With vdW-DF3-opt1, we obtain for Ti2Ru (I4/mmm) a DOS within ~0.2 eV of E_F of 0.974 states/eV per atom and a mean magnitude of the group velocity on the Fermi surface of 3.180 10⁵ m/s.
With HSE, we obtain for V2PdAuS4 (P-3m1) a DOS within ~0.2 eV of E_F of 0.216 states/eV per atom.
Calculations on SrAu3Zn2 (P6/mmm) with HSE yield a DOS within ~0.2 eV of E_F of 0.333 states/eV per atom.
With r2SCAN+rVV10, we obtain for VTiCN (R3m) a DOS within ~0.2 eV of E_F of 0.410 states/eV per atom and a mean magnitude of the group velocity on the Fermi surface of 4.393 10⁵ m/s.
Calculations on RbNaHgF6 (P312) (on the lattice of CsNaHgF6) with GGA-PBEsol yield a DOS within ~0.2 eV of E_F of 1.231 states/eV per atom.
With HSE, we obtain for Au2GaSb (R-3m) a DOS within ~0.2 eV of E_F of 0.365 states/eV per atom and a mean magnitude of the group velocity on the Fermi surface of 12.69 10⁵ m/s.
With OFR2, we obtain for AlBNP (Pmm2) (+1.2% uniaxial strain along [001]) a DOS within ~0.2 eV of E_F of 0.172 states/eV per atom, a mean magnitude of the group velocity on the Fermi surface of 8.051 10⁵ m/s, an energy difference ΔE with respect to the unstrained lattice of 0.890 meV per atom and a uniaxial stress (+ tensile, − compressive) of 2.213 GPa.
Calculations on BaTeSe2 (P4mm) (+2% biaxial strain in the (001) plane, other dimensions held) with BEEF-vdW (remark: doubtful: the k-points may have missed a band edge, or a crossing of bands) yield a DOS within ~0.2 eV of E_F of 0.085 states/eV per atom.